DFT results

PBEsol run on Mn diffusion along the Σ13 (431)[-111] symmetric tilt grain boundary in fcc Cu (remark: the same calculation in r2SCAN missed its lab check) finished: vacancy-mediated migration barrier of substitutional Mn on Cu sites along [-111], as an Mn–vacancy pair = 1.44 eV, vacancy-mediated migration barrier of substitutional Mn on Cu sites along [2-57], as an Mn–vacancy pair = 1.44 eV